Simulation summary

the gas-phase abstraction TiCl4 + CH3 → TiCl3 + CH3Cl was studied in transition-state theory with Eckart tunneling on ωB97M-V//ωB97X-D3(BJ) (remark: not checked against measurements), where its log10 of the high-pressure-limit rate constant (cm³ molecule⁻¹ s⁻¹) at 100 °C equals -17.7, its log10 of the high-pressure-limit rate constant (cm³ molecule⁻¹ s⁻¹) at 200 °C equals -16.4, its log10 of the high-pressure-limit rate constant (cm³ molecule⁻¹ s⁻¹) at 300 °C equals -15.5 and its log10 of the high-pressure-limit rate constant (cm³ molecule⁻¹ s⁻¹) at 400 °C equals -14.9.

the ligand-exchange pathway from AlF3 + Si2H6 to AlHF2 + SiH3SiH2F in the gas phase was studied in transition-state theory with Eckart tunneling on CCSD(T)//ωB97X-D3(BJ) (remark: not checked against measurements), where its log10 of the high-pressure-limit rate constant (cm³ molecule⁻¹ s⁻¹) at 100 °C equals -19.8, its log10 of the high-pressure-limit rate constant (cm³ molecule⁻¹ s⁻¹) at 200 °C equals -18.5, its log10 of the high-pressure-limit rate constant (cm³ molecule⁻¹ s⁻¹) at 300 °C equals -17.7 and its log10 of the high-pressure-limit rate constant (cm³ molecule⁻¹ s⁻¹) at 400 °C equals -17.1.

ligand exchange between NbCl5 and SiH3N(CH3)2 to give Nb(N(CH3)2)Cl4 and SiH3Cl in the gas phase was studied in transition-state theory with Eckart tunneling on ωB97M-V//ωB97X-D3(BJ) (remark: not checked against measurements), where its log10 of the high-pressure-limit rate constant (cm³ molecule⁻¹ s⁻¹) at 100 °C equals -18.6, its log10 of the high-pressure-limit rate constant (cm³ molecule⁻¹ s⁻¹) at 200 °C equals -18.1, its log10 of the high-pressure-limit rate constant (cm³ molecule⁻¹ s⁻¹) at 300 °C equals -17.7 and its log10 of the high-pressure-limit rate constant (cm³ molecule⁻¹ s⁻¹) at 400 °C equals -17.4.

Within transition-state theory with Eckart tunneling on PW6B95-D3(BJ)//ωB97X-D3(BJ), the gas-phase abstraction Ir(EtCp)(cod) + H → Ir(cyclo[CH2CH2CHCHCH2CHCHCH])(EtCp) + H2 (cod: 1,5-cyclooctadiene) (remark: not checked against measurements) is found to have a log10 of the high-pressure-limit rate constant (cm³ molecule⁻¹ s⁻¹) at 100 °C of -11.6, a log10 of the high-pressure-limit rate constant (cm³ molecule⁻¹ s⁻¹) at 200 °C of -11.4, a log10 of the high-pressure-limit rate constant (cm³ molecule⁻¹ s⁻¹) at 300 °C of -11.3 and a log10 of the high-pressure-limit rate constant (cm³ molecule⁻¹ s⁻¹) at 400 °C of -11.1.

Within transition-state theory with Eckart tunneling on r2SCAN-D4//ωB97X-D3(BJ), the gas-phase reaction SiCl3(CH2CH2CH3) + Si(NH2)4 → SiCl2(NH2)(CH2CH2CH3) + SiCl(NH2)3 (second reactant: a molecular model of an amino group; surface modeled: silicon nitride) (remark: not checked against measurements; part of the path wasn't followed, so the barrier may be higher; another path may be far faster) is found to have a log10 of the high-pressure-limit rate constant (cm³ molecule⁻¹ s⁻¹) at 100 °C of -25.9, a log10 of the high-pressure-limit rate constant (cm³ molecule⁻¹ s⁻¹) at 200 °C of -23.8, a log10 of the high-pressure-limit rate constant (cm³ molecule⁻¹ s⁻¹) at 300 °C of -22.4 and a log10 of the high-pressure-limit rate constant (cm³ molecule⁻¹ s⁻¹) at 400 °C of -21.4.

HfCl4 + HCOOH → Hf(HCOO)Cl3 + HCl (gas-phase protonolysis) was studied in transition-state theory with Eckart tunneling on PBE0-D3(BJ)//ωB97X-D3(BJ) (remark: the same calculation in ωB97M-V missed its lab check on rates), where its log10 of the high-pressure-limit rate constant (cm³ molecule⁻¹ s⁻¹) at 100 °C equals -15.7, its log10 of the high-pressure-limit rate constant (cm³ molecule⁻¹ s⁻¹) at 200 °C equals -15.3, its log10 of the high-pressure-limit rate constant (cm³ molecule⁻¹ s⁻¹) at 300 °C equals -14.9 and its log10 of the high-pressure-limit rate constant (cm³ molecule⁻¹ s⁻¹) at 400 °C equals -14.7.

the gas-phase reaction Hf(CH3)2Cp2 + B(OH)(OSiH3)2 → Hf(OB(OSiH3)2)(CH3)Cp2 + CH4 (second reactant: a molecular model of boron's hydroxyl; surface modeled: silica) was studied in transition-state theory with Eckart tunneling on r2SCAN-D4//ωB97X-D3(BJ) (remark: not checked against measurements), where its log10 of the high-pressure-limit rate constant (cm³ molecule⁻¹ s⁻¹) at 100 °C equals -19.8, its log10 of the high-pressure-limit rate constant (cm³ molecule⁻¹ s⁻¹) at 200 °C equals -19.4, its log10 of the high-pressure-limit rate constant (cm³ molecule⁻¹ s⁻¹) at 300 °C equals -19.0 and its log10 of the high-pressure-limit rate constant (cm³ molecule⁻¹ s⁻¹) at 400 °C equals -18.8.

the gas-phase ligand exchange Nb(CH3)3Cl2 + SiH2Cl2 → Nb(CH3)2Cl3 + SiH2ClCH3 was studied in transition-state theory with Eckart tunneling on r2SCAN-D4//ωB97X-D3(BJ) (remark: not checked against measurements), where its log10 of the high-pressure-limit rate constant (cm³ molecule⁻¹ s⁻¹) at 100 °C equals -36.3, its log10 of the high-pressure-limit rate constant (cm³ molecule⁻¹ s⁻¹) at 200 °C equals -31.9, its log10 of the high-pressure-limit rate constant (cm³ molecule⁻¹ s⁻¹) at 300 °C equals -28.9 and its log10 of the high-pressure-limit rate constant (cm³ molecule⁻¹ s⁻¹) at 400 °C equals -26.9.

Within transition-state theory with Eckart tunneling on ωB97M-V//ωB97X-D3(BJ), the gas-phase protolysis MoCl4 + CH3OH → Mo(CH3O)Cl3 + HCl (remark: this method missed its lab check on rates) is found to have a log10 of the high-pressure-limit rate constant (cm³ molecule⁻¹ s⁻¹) at 100 °C of -13.5, a log10 of the high-pressure-limit rate constant (cm³ molecule⁻¹ s⁻¹) at 200 °C of -13.5, a log10 of the high-pressure-limit rate constant (cm³ molecule⁻¹ s⁻¹) at 300 °C of -13.4 and a log10 of the high-pressure-limit rate constant (cm³ molecule⁻¹ s⁻¹) at 400 °C of -13.3.

the gas-phase oxidative addition Rh(Me-amd)(CO)2 + H2 → RhH2(Me-amd)(CO)2 (Me-amd: N,N'-dimethylacetamidinate) was studied in transition-state theory with Eckart tunneling on ωB97M-V//ωB97X-D3(BJ) (remark: this method missed its lab check on rates; may be far slower at low pressure), where its log10 of the high-pressure-limit rate constant (cm³ molecule⁻¹ s⁻¹) at 100 °C equals -22.7, its log10 of the high-pressure-limit rate constant (cm³ molecule⁻¹ s⁻¹) at 200 °C equals -20.4, its log10 of the high-pressure-limit rate constant (cm³ molecule⁻¹ s⁻¹) at 300 °C equals -18.9 and its log10 of the high-pressure-limit rate constant (cm³ molecule⁻¹ s⁻¹) at 400 °C equals -17.9.

Within transition-state theory with Eckart tunneling on PBE0-D3(BJ)//ωB97X-D3(BJ), the gas-phase reaction HfCpCl3 + SiH3NHSiH3 → Hf(N(SiH3)2)Cl3 + CpH (second reactant: a molecular model of an imide bridge; surface modeled: silicon nitride) (remark: not checked against measurements; another of the model's groups binds in the highest saddle, which may lie too low) is found to have a log10 of the high-pressure-limit rate constant (cm³ molecule⁻¹ s⁻¹) at 100 °C of -31.6, a log10 of the high-pressure-limit rate constant (cm³ molecule⁻¹ s⁻¹) at 200 °C of -28.5, a log10 of the high-pressure-limit rate constant (cm³ molecule⁻¹ s⁻¹) at 300 °C of -26.4 and a log10 of the high-pressure-limit rate constant (cm³ molecule⁻¹ s⁻¹) at 400 °C of -24.8.

the gas-phase silylation WF6 + Si2H6 → W(SiH3)F5 + SiH3F was studied in transition-state theory with Eckart tunneling on CCSD(T)//ωB97X-D3(BJ) (remark: not checked against measurements; its basis overbinds saddles with such heavy atoms, so the barrier is probably too low), where its log10 of the high-pressure-limit rate constant (cm³ molecule⁻¹ s⁻¹) at 100 °C equals -42.5, its log10 of the high-pressure-limit rate constant (cm³ molecule⁻¹ s⁻¹) at 200 °C equals -36.6, its log10 of the high-pressure-limit rate constant (cm³ molecule⁻¹ s⁻¹) at 300 °C equals -32.7 and its log10 of the high-pressure-limit rate constant (cm³ molecule⁻¹ s⁻¹) at 400 °C equals -29.9.